Calculated properties

MnNi9Si2 [P4/mmm, no. 123]; r2SCAN; magnetisation μ0M 0.62 T; spin polarization of the density of states at the Fermi level -50 %
YPd2O4 [I4_1/a, no. 88]; HSE06; calculated energy gap 0.00 eV
Ti6RhAs2 [P-62m, no. 189]; r2SCAN; compression modulus 150 GPa
Pd8Ge [I4/mmm, no. 139]; r2SCAN (remark: metallic, and in good metals electrons carry most of the heat); B/G 6.15; longitudinal wave velocity 4.40 km/s; transverse speed of sound 1.61 km/s; average sound velocity 1.83 km/s; Debye temperature 221 K; minimum lattice thermal conductivity κ_min 0.70 W m-1 K-1
C2H5N11O2 [P-1]; r2SCAN+rVV10; calculated minimum direct energy gap 2.20 eV
VWMo [Cm, no. 8]; r2SCAN; Im ε_inter at ħω = 0.5 eV 59; Im ε_inter at ħω = 0.75 eV 48; Im ε_inter at ħω = 1 eV 40; Im ε_inter at ħω = 1.25 eV 38; Im ε_inter at ħω = 1.5 eV 31; Im ε_inter at ħω = 2 eV 25
NiInHfS3 [P-1]; HSE06; calculated energy gap 1.15 eV
VCr2Si [P4_2/mmc, no. 131]; r2SCAN; elastic stiffness C11 426 GPa; elastic stiffness C12 44.7 GPa; elastic stiffness C13 58.9 GPa; elastic stiffness C33 364 GPa; elastic stiffness C44 148 GPa; elastic stiffness C66 140 GPa
TaS2 [P6_3/mmc, no. 194]; r2SCAN+rVV10; magnitude of e²qQ/h at the S site 5.98 MHz; highest ν_NQR(S) 2.99 MHz
Y2RhZn3 [Cm, no. 8]; r2SCAN; elastic stiffness C11 126 GPa; elastic stiffness C12 70.8 GPa; elastic stiffness C13 65.4 GPa; elastic stiffness C22 141 GPa; elastic stiffness C23 76.5 GPa; elastic stiffness C33 108 GPa
Sc3CoRh2 [P-3m1]; r2SCAN; ρλ figure of merit along the worst transport axis 22.6 ×10⁻¹⁶ Ω m²
KUH2Br8 [P-1, no. 2]; r2SCAN+rVV10 shifted to the HSE06 gap; optical absorption edge at 1 μm⁻¹ (direct transitions only) 3.40 eV; calculated energy difference ΔE (absorption onset minus band gap) 0.45 eV; optical absorption edge at 10 μm⁻¹ (direct transitions only) 3.61 eV; α at 589 nm (direct transitions only) 0.00 per μm; ideal solar conversion efficiency of a 0.5 micron thick PV cell without phonon-assisted absorption 1.6 %